| crystal | space group | system | method | mean nearest-neighbour distance [angstrom] | distance from gallium to the closest atom in its first coordination shell [angstrom] | distance from gallium to the furthest atom in its first coordination sphere [angstrom] |
|---|---|---|---|---|---|---|
| GaAlP2 | R3m | -2.25% biaxial strain in the (11-20) plane, other dimensions held | DFT (PBEsol) | 2.321 | 2.320 | 2.333 |